Calculated properties

We ran optB88-vdW on rev-vdW-DF2 geometries on an ordered monolayer of the silanetriol C12H25F3O3Si (O-H* + R-Si(OH)3 → O-Si(OH)2R* + H2O, R = 12,12,12-trifluorododecyl) on (0001) surface of β-Si<sub>3</sub>N<sub>4</sub> with OH and NH coverages of 6.0 and 6.0 nm⁻² (2 × 10¹⁴ molecules/cm², 1 per cell) (remark: this kind of calculation missed its lab check; such changes were mostly too negative; the silanes aren't cross-linked) and found that its change in work function on coating (the step in the vacuum level, with no band bending) is -0.28 eV. We ran r²SCAN with HSE06 band edges + a polaron self-interaction correction on a Li dopant on a Si site (Li<sub>Si</sub>) in Si<sub>2</sub>CN<sub>4</sub> (space group Aea2) (remark: an unsure finite-size correction; such peaks were too low in GaN) and found that its emission peak if radiative (electron capture at charge -2) is 1.57 eV. We ran r2SCAN on an O atom (bonded to 3 In and 1 Ga; 2.75 Å from the defect) at an O vacancy with one H 2.6 Å away (charge -1; as H on metal; the missing O was bonded to 3 In; the metals nearest to the vacant site are In at 1.9 Å, In at 2.2 Å, In at 2.3 Å, In at 2.9 Å and Zn at 3.2 Å) in amorphous In-Ga-Zn-O (In:Ga:Zn = 10:1:1) (remark: not checked against measurements; a learned potential made the glass; it may ionize in a larger cell; metals trap two of the electrons, and in HSE06 such forms are almost never as stable as charge +1; without the cell's charged background, about 0.2 eV higher per unit of positive charge; with the core hole its sign may differ) and found that its initial-state O 1s binding-energy shift (relative to its element's mean in the defect-free film) is 0.51 eV and its initial-state O 1s binding-energy shift (relative to the same atom without the defect) is 0.04 eV. When Ag on Mg's site in MgO (space group Fm-3m) (charge +1, spin 1, about Oh symmetry, nucleus: Ag with 6 O at 2.15 Å, part of the defect and with the most spin) is calculated with HSE06, the net spin on the atom (in its Voronoi cell) is 0.784 electrons, the net s spin on the atom (in its PAW sphere) is -0.011 electrons, the net p spin on the atom (in its PAW sphere) is -0.013 electrons, the net d spin on the atom (in its PAW sphere) is 0.838 electrons and the net f spin on the atom (in its PAW sphere) is -0.001 electrons. When the band of the O-H stretch of OH bonded to Si (one mode per cell) at the reacting site before the step O-SiMe3* + SiH(NMe2)3 → O-SiH(NMe2)2* + SiMe3(NMe2) (earlier: SiMe3(NMe2) binds at O-H and loses NMe2 as HNMe2) on (101)-oriented alpha-cristobalite SiO<sub>2</sub> with 4.9 Q3 Si-OH surface sites per nm² (A<sub>cell</sub> = 1.6 nm²) is calculated with r²SCAN+rVV10 (remark: not checked against measurements), the infrared intensity (per cell, field normal to the surface) is 29 km/mol. We ran r²SCAN+rVV10//rev-vdW-DF2 on SiH<sub>3</sub>CH<sub>3</sub>* → CH<sub>3</sub>* + SiH<sub>3</sub>* on silicon-terminated tetragonal MoSi<sub>2</sub>(112) with 19.4 preadsorbed Mo/nm² (lateral cell area: 1.24 nm²) (remark: the same calculation in rev-vdW-DF2 missed its lab check on clean surfaces' barriers; the surface itself rearranges; the layer rearranges into a lower form than its reference; an adsorbed state may be short-lived) and found that its reverse activation barrier from the separately adsorbed products is 1.86 eV. We ran HISS on the Sn–H complex (Sn<sub>Hf</sub>–H<sub>i</sub>) in monoclinic HfO<sub>2</sub> (space group P2<sub>1</sub>/c) (total spin moment of 1 μB in the -2 charge state and 0 μB in the -3 charge state) (remark: one charge is never the lowest (negative U); the pair isn't bound at some charges; such barriers missed their lab check, and real ones can be far lower) and found that its classical capture barrier from the configuration-coordinate curves (electron capture at charge -2) is 0.01 eV and its Marcus capture barrier (electron capture at charge -2) is 0.01 eV. We ran RPBE on S migration by the interstitial mechanism in Co (space group Fm-3m) (ferromagnetic, at the highest saddle for diffusion in three dimensions, S next to 4 Co) (remark: rough, from a coarse k-mesh) and found that its relaxation volume is 17.4 Å³. When Si-substituted BP (F-43m, B-site dopant fraction 3.12%, dopant concentration 1.3×10²¹ cm⁻³) (periodic dopants in the neutral charge state, lattice vectors of the r2SCAN-relaxed undoped host, spin-orbit effects omitted) is calculated with LAK on r²SCAN geometries (remark: the same calculation in HSE06 missed its lab check), the Fermi level above the valence band edge is 1.979 eV, the optical effective mass of the electrons is 0.425 m_e and the unscreened plasma energy is 2.08 eV. We ran DD-PBE0 on HSE06 geometries on the Se–Zn complex (Se<sub>Si</sub>–Zn<sub>Si</sub>) in diamond cubic Si (space group Fd-3m) (charge +1, spin 1/2, about Cs symmetry, nucleus: Si with 3 Si at 2.32 to 2.35 Å and 1 Zn at 2.40 Å, with the most spin, mean of 2 alike) (remark: probably depends on the cell's size) and found that its net spin on the atom (in its Voronoi cell) is 0.120 electrons. We ran r2SCAN on an extra Zn atom in amorphous GeO2 (charge +2, mean over cells) (remark: not checked against measurements; a learned potential made the glass) and found that its barrier to migrate 10 Å from its lowest site is 1.39 eV. When gaseous InC6H13O3, the monomer of In2(C4H7O3)2(Me)4 (C4H7O3 has SMILES COC(=O)C(C)[O-]) (from the crystal with space group P1, 1 formula unit per primitive cell) is calculated with rev-vdW-DF2, the dipole moment is 3.46 D and the lowest harmonic wavenumber is 22 cm-1. We ran r²SCAN+rVV10 on an N atom (in C5H16NSi, which has no bond to the surface; bonded to H, 2 C and Si; donating an H bond to O) of reacted SiMe3(NMe2) (turned into C5H16NSi (with H from the slab, with no bond to the surface)) on GaN(0001) with H<sub>2</sub>O adsorbed on a quarter of the first-layer Ga atoms and OH on all the others (coverage 0.95 × 10¹⁴ cm⁻²) (remark: the slab has an unscreened polarization field; the surface is metastable, as it has a lower form; other products may be lower) and found that its bond length N-H is 1.08 Å, its bond length N-C is 1.49 Å, its bond length N-Si is 1.85 Å, its hydrogen-bond length from H to its acceptor (donated to O) is 1.58 Å and its height above the adsorbate-free surface's top heavy atom is 2.4 Å. When the Sn_4 cluster on the clean wurtzite ZnO(10-10) surface (lowest-energy structure found, unreacted with the surface) is calculated with rev-vdW-DF2 (remark: the same calculation in r2SCAN+rVV10 missed its lab check), the energy to split into adsorbed clusters of 2 and 2 atoms is 1.08 eV. We ran r2SCAN on an O atom (bonded to 4 In at 2.07 to 2.28 Å) (the higher in coupling of 2 such) in amorphous In<sub>2</sub>O<sub>3</sub> (a-In<sub>2</sub>O<sub>3</sub>) (non-defective cell, melt-quench realization 6) (remark: such values missed their lab check; a learned potential made the glass) and found that its quadrupole coupling C_Q of ¹⁷O is 2.14 MHz and its field-gradient asymmetry η is 0.85. When Be interstitial in carbon-doped oxide (SiCOH) with CH3:Si = 2:3 (defect charge 0, energetically preferred site of each cell, arithmetic mean over cells) is calculated with DD-PBE0 on r²SCAN geometries (remark: not checked against measurements; the glass is a bond-switching model), the solution energy (against a free Be atom) is -2.65 eV. When a free-standing (100) slab of nonpolar orthorhombic (Pbcn) Hf<sub>0.5</sub>Zr<sub>0.5</sub>O<sub>2</sub> with 6 cation layers (planes indexed in a 4.9 × 5.7 × 5.2 Å lattice, alternating hafnium and zirconium planes, NH replacing oxygen at 1 site(s) per 30 Å² on each face) is calculated with r²SCAN+rVV10 (remark: not checked against measurements; the bare film is only metastable; it may have no barrier to the lower form; sensitive to the arrangement of H; only metastable), the change in ionisation energy from the bare film (from the bulk band edge, mean of both faces) is -1.13 eV. When a C atom (bonded to 3 H and N; C-N 1.48 Å; one of 2 alike) of intact adsorbed Hf(NEtMe)4 on amorphous InGaZnO<sub>4</sub> with 6.9 OH groups/nm² (coverage 0.43 × 10¹⁴ cm⁻²) is calculated with PBEsol ΔSCF on r²SCAN+rVV10 geometries (remark: its lab check passed, but had no case like this; one small patch, and a learned potential made the glass; the surface is metastable, as it has a lower form; at best metastable, as a reacted form is lower), the core-level C 1s binding energy (from the vacuum level of the adsorbate-free surface, calibrated to one measured line) is 290.38 eV. We ran HSE06 on O_i near the Al<sub>2</sub>O<sub>3</sub>/GaAs(001) interface with Ga termination (2.4 Å into the GaAs from interface 2, the lower cation-terminated (001) face of GaAs against Al2O3, bonded to 1 As + 1 Ga at charge 0, bonded to 4 Ga at charge -2) (remark: one site in one model) and found that its net spin moment (charge state 0) is 0.00 μB, its length of the O atom's shortest bond, to As (charge state 0) is 1.764 Å and its intrinsic atomic orbital (IAO) charge of the O atom (charge state 0) is -0.82 e. When a Na dopant on an In site (Na<sub>In</sub>) in zinc blende InP (charge -1, spin 1/2, about C3v symmetry, nucleus: In with 4 P at 2.55 to 2.56 Å, 6.18 Å from the atom with the most spin, mean of 3 alike) is calculated with DD-PBE0 on HSE06 geometries, the net spin on the atom (in its Voronoi cell) is 0.006 electrons. We ran r2SCAN on an O atom (bonded to 2 Ga and 1 Zn; to 2 Ga and 2 Zn without the defect; 2.52 Å from the defect) at interstitial H (charge -1; as H on metal; nearest metals Zn at 1.6 Å, Zn at 2.2 Å, Zn at 2.4 Å, Zn at 2.8 Å and Ga at 2.8 Å) in amorphous Ga-Zn oxide (Ga:Zn = 1:1) (remark: not checked against measurements; a learned potential made the glass; usually not the lowest form at this charge; includes a lasting rearrangement of the glass; without the cell's charged background, about 0.2 eV higher per unit of positive charge; with the core hole its sign may differ) and found that its initial-state O 1s binding-energy shift (relative to its element's mean in the defect-free film) is 0.10 eV and its initial-state O 1s binding-energy shift (relative to the same atom without the defect) is -0.51 eV. We ran transition-state theory on rev-vdW-DF2//r²SCAN+rVV10 on the reaction AlCl3(g) → AlCl2* + Cl* (dissociative adsorption; AlCl2 goes to the N atom and Cl to the In atom) at two top atoms that face each other across a trough (bare In and bare N) on bare InN(10-10) (lateral cell area of 1.61 nm²) (remark: r2SCAN+rVV10 missed its lab check on barriers) and found that its log10 of the rate constant of crossing the barrier in s⁻¹ (from the adsorbed state, 400 °C) is 9.5, its log10 of the rate constant of crossing the barrier in s⁻¹ (from the adsorbed state, 550 °C) is 10.0 and its log10 of the rate constant of crossing the barrier in s⁻¹ (from the adsorbed state, 700 °C) is 10.3. When the association complex formed by NiHCl and BH<sub>3</sub> in the gas phase before they exchange ligands to yield NiH<sub>2</sub> and BH<sub>2</sub>Cl (on the triplet surface) is calculated with r²SCAN-D4//ωB97X-D3(BJ) (remark: not checked against measurements), the enthalpy at 298 K relative to the separated reactants is -243.5 kJ/mol. We ran a mean-field microkinetic model on optB88-vdW//rev-vdW-DF2 (worse than guessing on published processes) on the CpRh(η4-C4H6)/HCOOH thermal ALD process for Rh on Rh(100) (doses: 10 Pa for 2 s then 100 Pa for 10 s, with 5 s purges) (remark: this model missed its lab check; the precursor already loosens a ligand as it lands; the model has no sink for the precursor's carbon, so any that stays limits growth; saturation is unsure, as dense layers rebuild the surface; self-limited growth, with solid C favoured; the cycles swing, perhaps falsely, and their mean is taken) and found that its net Rh growth per cycle (400 °C) is 0.26 atoms/nm². We ran harmonic transition-state theory on rev-vdW-DF2 on the reaction Co(tmeda)Cl2* → Co(CH3N(CH2)CH2CH2N(CH3)CH3)Cl2* + H* on Co/Si-terminated CoSi(100) precovered with 2.6 N(CH3)2 per nm² (1.56 nm² cell, tmeda: tetramethylethylenediamine) (remark: this method missed its lab check on clean surfaces' barriers; the barrier may be far too high, as the path may not begin at the reactant's lowest pose; any barrier to entering the layer is left out; may be too fast, as any rise to the separated fragments isn't counted) and found that its log10 of the reaction probability per collision from the gas (300 °C, if the layer doesn't block it) is -2.2. When F on O's site in α-quartz GeO2 (space group P3121) (net spin 0 μB at charge +1 and 1 μB at charge 0) is calculated with HSE06 (remark: one charge is never the lowest (negative U); one vibration describes it poorly; such values missed their lab check), the Huang Rhys factor (charge +1, from the geometry of charge 0) is 84, the effective phonon energy (charge +1, along the +1/0 configuration coordinate) is 27 meV, the effective phonon energy (charge 0, along the +1/0 configuration coordinate) is 21 meV and the emission width at 0 K (hole capture at charge 0) is 0.56 eV. We ran optB86b-vdW on r²SCAN geometries on an Ir dopant on a Ti site (Ir<sub>Ti</sub>) in Ti<sub>2</sub>CN (space group I4<sub>1</sub>/amd) (atomically ordered alloy) (remark: not checked against measurements) and found that its solution energy (against bulk Ir and bulk Ti) is 5.18 eV. We ran HSE06 on La on Ga's site in Ga7AlAs8 (space group F-43m) (an ordered alloy, on the 4a site with 4 As neighbours at a mean 2.46 Å) (remark: a further charge may be stable) and found that its only stable charge is 0.00 e. When the gas-phase oxidative addition of PH<sub>3</sub> to Ru(CO)<sub>3</sub> to form RuH(PH<sub>2</sub>)(CO)<sub>3</sub> is calculated with ωB97X-D3(BJ), the P-H distance (broken bond, in the product) is 3.12 Å, the P-H Mayer bond order (broken bond, in the product) is 0.03, the Ru-P distance (new bond in the product) is 2.31 Å, the Ru-P Mayer bond order (new bond in the product) is 1.02, the Ru-H distance (new bond in the product) is 1.55 Å and the Ru-H Mayer bond order (new bond in the product) is 0.88. We ran B2GP-PLYP-D3(BJ)//ωB97X-D3(BJ) on gaseous Cu(nacnac)(SMe2) (name: (dimethyl sulfide)(N,N'-dimethyl-2,4-pentanediiminato)copper) (remark: not checked against measurements; the ion is at best metastable; a dipole-bound anion wouldn't show in this basis) and found that its adiabatic electron affinity (the anion is in loosely held pieces) is -0.91 eV. We ran RPBE on r²SCAN geometries on Ag on W's site in W (space group Pm-3n) (the lowest of the inequivalent sites) (remark: not checked against measurements) and found that its solution energy (against bulk Ag) is 2.22 eV. We ran HISS on a •Al≡N3 dangling bond with an added F, near the interface of Si<sub>3</sub>N<sub>4</sub> on polar-face Al<sub>0.25</sub>Ga<sub>0.75</sub>N (in the Al<sub>0.25</sub>Ga<sub>0.75</sub>N layer, 0.7 Å from its metal-polar (0001) boundary with Si<sub>3</sub>N<sub>4</sub> (interface 1)) (remark: one site in one model; the site was built around H, so may be tight; a lower structure may be missing; not checked against measurements) and found that its passivation reaction energy (negative if exothermic) exchanging atoms with F2 molecules (Fermi level at mid-gap of Al0.25Ga0.75N) is -4.94 eV and its passivation reaction energy (negative if exothermic) from HF, releasing 1/2 H2 (Fermi level at mid-gap of Al0.25Ga0.75N) is -1.90 eV.